Computed values

Q: What does ωB97X-D3(BJ) give for gaseous TiCl3(NH3) (name: amminetrichlorotitanium)?
A: The maximum Cl-Ti-N angle is 98 degrees.